Computed values

crystal	system	functional	remark	quadrupole coupling C_Q of ¹⁷O [MHz]
InGaZnO4 in the amorphous state	O atom (bonded to 2 In and 1 Zn; 3.87 Å from the defect) at an O vacancy (charge 0; the missing O was bonded to 2 Ga and 1 Zn; nearest metals Ga at 1.6 Å, Zn at 1.6 Å, Ga at 1.7 Å, Zn at 3.1 Å and In at 3.3 Å)	HSE06 on r2SCAN geometries	such values missed their lab check; a learned potential made the glass	4.05